At the r²SCAN level, orthorhombic AlAu3 [Pmmn, No. 59] shows an interband ε_2 at 0.5 eV of 25, an interband ε_2 at 0.75 eV of 35, an interband ε_2 at 1 eV of 36, an interband ε_2 at 1.25 eV of 26, an interband ε_2 at 1.5 eV of 14 and an interband ε_2 at 2 eV of 6.4.